DFT results

wet-etch reaction in which aqueous F⁻ breaks the Si-Si bond of silicon modeled as a Si(SiH₃)₂F-SiH₃ cluster, associative pathway, 3 additional explicit waters, etchant concentration 1 mol/L / PBE0-D3(BJ)/SMD//B3LYP-D4 (remark: this method missed its lab check) / Gibbs energy of the reactant complex relative to the separated reactants (25 °C) 32.9 kJ/mol / Gibbs energy of the first intermediate relative to the separated reactants (adduct, 25 °C) 16.2 kJ/mol / Gibbs energy of the second intermediate relative to the separated reactants (with the bond broken and a new group on the center, 25 °C) 76.1 kJ/mol / Gibbs energy of the third transition state relative to the separated reactants (Si-O forms and H transfer, 25 °C) 83.8 kJ/mol / Gibbs energy of the product complex relative to the separated reactants (25 °C) -56.7 kJ/mol
aqueous cleavage of the Si-O bond of Si(OCH3)2(CH=CH2)-OCH3 by acid hydrolysis with H3O⁺, associative pathway, 3 additional explicit waters, etchant concentration 1 mol/L / LC-ωPBE-D3(BJ)/SMD//B3LYP-D4 (remark: this method missed its lab check; probably too high, as the hydronium must stay beside the bond) / Gibbs energy of the reactant complex relative to the separated reactants (25 °C) 22.7 kJ/mol / Gibbs energy of the first transition state relative to the separated reactants (Si-O forms and H transfer, 25 °C) 81.4 kJ/mol / Gibbs energy of the intermediate relative to the separated reactants (adduct, 25 °C) 67.7 kJ/mol / Gibbs energy of the second transition state relative to the separated reactants (Si-O breaks and H transfer, 25 °C) 69.6 kJ/mol / Gibbs energy of the product complex relative to the separated reactants (25 °C) 20.0 kJ/mol
the aqueous cleavage of the Si-O bond of Si(OH)3-OSi(OH)F2 (a cluster model of SiO2) by water, 3 further explicit waters, in pure water, associative path / ωB97M-V/C-PCM//B3LYP-D4 (remark: this method missed its lab check) / Gibbs energy of the reactant complex relative to the separated reactants (25 °C) 2.1 kJ/mol / Gibbs energy of the intermediate relative to the separated reactants (adduct, 25 °C) 76.1 kJ/mol / Gibbs energy of the product complex relative to the separated reactants (25 °C) 17.9 kJ/mol
aqueous cleavage of the Si-O bond of Si(CH2Cl)(OH)2-OSiH3 (a cluster model of a low-k film or a silane's monolayer) by water, model with 3 extra explicit waters, reacting associatively in pure water / PBE0-D3(BJ)/SMD//B3LYP-D4 (remark: this method missed its lab check) / Gibbs energy of the reactant complex relative to the separated reactants (25 °C) 6.8 kJ/mol / Gibbs energy of the first intermediate relative to the separated reactants (adduct, 25 °C) 85.7 kJ/mol / Gibbs energy of the second intermediate relative to the separated reactants (adduct, 25 °C) 79.0 kJ/mol / Gibbs energy of the product complex relative to the separated reactants (25 °C) 21.4 kJ/mol
reaction in which HO₂⁻ in water oxidizes the silicon–silicon bond of the Si model cluster SiH(SiH₃)₂-SiH₃, 3 additional explicit water molecules, 1 M etchant, stepwise oxidation / DLPNO-CCSD(T)/CBS//B3LYP-D4 plus ωB97M-V/SMD solvation (remark: this method missed its lab check) / Gibbs energy of the reactant complex relative to the separated reactants (25 °C) 28.5 kJ/mol / Gibbs energy of the first transition state relative to the separated reactants (Si-O forms, 25 °C) 35.8 kJ/mol / Gibbs energy of the intermediate relative to the separated reactants (with the bond whole, 25 °C) 18.2 kJ/mol / Gibbs energy of the second transition state relative to the separated reactants (Si-O forms, Si-Si breaks, O-O breaks and H transfer, 25 °C) 36.1 kJ/mol / Gibbs energy of the product complex relative to the separated reactants (25 °C) -486.8 kJ/mol
hydrolysis of the Si–O bond in the SiO₂ cluster model Si(OH)₃-OSi(OH)₃ by H2O in aqueous solution, 1 further explicit water, in pure water, associative path / DLPNO-CCSD(T)/CBS//B3LYP-D4 plus ωB97M-V/SMD solvation (remark: this method missed its lab check) / Gibbs energy of the reactant complex relative to the separated reactants (25 °C) 5.4 kJ/mol / Gibbs energy of the first transition state relative to the separated reactants (Si-O forms, 25 °C) 64.4 kJ/mol / Gibbs energy of the intermediate relative to the separated reactants (adduct, 25 °C) 64.7 kJ/mol / Gibbs energy of the second transition state relative to the separated reactants (Si-O breaks and 2 H transfers, 25 °C) 117.2 kJ/mol / Gibbs energy of the product complex relative to the separated reactants (25 °C) 24.3 kJ/mol
aqueous cleavage of the Sn-O bond of Sn(OH)3-OZn(OH)(H2O)2 (a cluster model of an oxide of In, Ga, Zn or Sn, such as IGZO or ITO) by HCl, 3 more waters included explicitly, 1 mol dm⁻³ etchant with its components already associated, metal first takes up the new ligand / ωB97M-V/SMD//B3LYP-D4 (remark: this method missed its lab check; includes the metal's uptake of water; the metal may hold too few waters; forms with a further bridge, which can be much lower, were left out) / Gibbs energy of the reactant complex relative to the separated reactants (25 °C) -132.7 kJ/mol / Gibbs energy of the first transition state relative to the separated reactants (Sn-Cl forms, 25 °C) -110.3 kJ/mol / Gibbs energy of the intermediate relative to the separated reactants (with the bond whole and a new group other than water on the metal, 25 °C) -153.7 kJ/mol / Gibbs energy of the second transition state relative to the separated reactants (Sn-O breaks, 25 °C) -90.5 kJ/mol / Gibbs energy of the product complex relative to the separated reactants (25 °C) -110.6 kJ/mol
rupture of the Si–Si bond in Si(SiH₃)F₂-SiH₃ (a cluster representing silicon) by hydrolysis in aqueous medium with NH₃ as promoter, associative pathway, 3 additional explicit waters, etchant concentration 1 mol/L / ωB97M-V/C-PCM//B3LYP-D4 (remark: this method missed its lab check) / Gibbs energy of the reactant complex relative to the separated reactants (25 °C) 20.0 kJ/mol / Gibbs energy of the first transition state relative to the separated reactants (Si-O forms and 2 H transfers, 25 °C) 38.9 kJ/mol / Gibbs energy of the intermediate relative to the separated reactants (adduct, 25 °C) -13.5 kJ/mol / Gibbs energy of the second transition state relative to the separated reactants (Si-Si breaks and H transfer, 25 °C) 29.8 kJ/mol / Gibbs energy of the product complex relative to the separated reactants (25 °C) -132.8 kJ/mol
HF₂⁻-mediated B–N bond scission in the SiBN model cluster B(OH)₂-NHSiH₃ in water, associative pathway, 3 additional explicit waters, etchant concentration 1 mol/L / ωB97M-V/C-PCM//B3LYP-D4 (remark: this method missed its lab check) / Gibbs energy of the reactant complex relative to the separated reactants (25 °C) 21.8 kJ/mol / Gibbs energy of the first transition state relative to the separated reactants (B-F forms and H transfer, 25 °C) 71.4 kJ/mol / Gibbs energy of the first intermediate relative to the separated reactants (adduct, 25 °C) 41.9 kJ/mol / Gibbs energy of the second transition state relative to the separated reactants (2 H transfers, 25 °C) 64.6 kJ/mol / Gibbs energy of the second intermediate relative to the separated reactants (adduct, 25 °C) 13.7 kJ/mol / Gibbs energy of the third transition state relative to the separated reactants (B-N breaks, 25 °C) 28.4 kJ/mol
the aqueous cleavage of the Si-O bond of Si(OH)3-OSi(OH)3 (a cluster model of SiO2) by HF with H3PO4, 3 further explicit waters, etchant at 1 mol/L, its parts already together, associative path / ωB97M-V/C-PCM//B3LYP-D4 (remark: this method missed its lab check) / Gibbs energy of the reactant complex relative to the separated reactants (25 °C) 27.3 kJ/mol / Gibbs energy of the first transition state relative to the separated reactants (Si-F forms and H transfer, 25 °C) 64.8 kJ/mol / Gibbs energy of the first intermediate relative to the separated reactants (adduct, 25 °C) 42.9 kJ/mol / Gibbs energy of the second intermediate relative to the separated reactants (adduct, 25 °C) 31.4 kJ/mol / Gibbs energy of the third transition state relative to the separated reactants (Si-O breaks, 25 °C) 37.0 kJ/mol / Gibbs energy of the product complex relative to the separated reactants (25 °C) 5.7 kJ/mol
the aqueous cleavage of the Si-Ge bond of Si(GeH3)(OH)2-GeH3 (a cluster model of SiGe) by H2F3⁻, 3 further explicit waters, etchant at 1 mol/L, associative path / PBE0-D3(BJ)/SMD//B3LYP-D4 (remark: this method missed its lab check) / Gibbs energy of the reactant complex relative to the separated reactants (25 °C) 9.4 kJ/mol / Gibbs energy of the first transition state relative to the separated reactants (Si-F forms and H transfer, 25 °C) 52.9 kJ/mol / Gibbs energy of the first intermediate relative to the separated reactants (adduct, 25 °C) 30.3 kJ/mol / Gibbs energy of the second transition state relative to the separated reactants (2 H transfers, 25 °C) 38.7 kJ/mol / Gibbs energy of the second intermediate relative to the separated reactants (adduct, 25 °C) 39.8 kJ/mol / Gibbs energy of the third transition state relative to the separated reactants (Si-Ge breaks, 25 °C) 39.5 kJ/mol
the aqueous cleavage of the Si-C bond of SiF3-CH2SiH3 (a cluster model of SiC or SiCO) by F⁻, 3 further explicit waters, etchant at 1 mol/L, associative path / LC-ωPBE-D3(BJ)/SMD//B3LYP-D4 (remark: this method missed its lab check) / Gibbs energy of the reactant complex relative to the separated reactants (25 °C) 36.3 kJ/mol / Gibbs energy of the first intermediate relative to the separated reactants (adduct, 25 °C) -3.8 kJ/mol / Gibbs energy of the second transition state relative to the separated reactants (Si-O forms, 25 °C) 21.6 kJ/mol / Gibbs energy of the second intermediate relative to the separated reactants (adduct, 25 °C) 19.7 kJ/mol / Gibbs energy of the third transition state relative to the separated reactants (Si-C breaks and H transfer, 25 °C) 117.8 kJ/mol / Gibbs energy of the product complex relative to the separated reactants (25 °C) -89.6 kJ/mol